Crystal	Space group	Case	Theory	Largest on-site spin moment [Bohr magnetons]	expt.
MnI2	C2/m	at the lattice parameters of MnAt2	MS1	4.512	unstrained MnI2 (CdI2 type, P-3m1): ordered moment = 4.6 μB (for Mn, helimagnetic phase)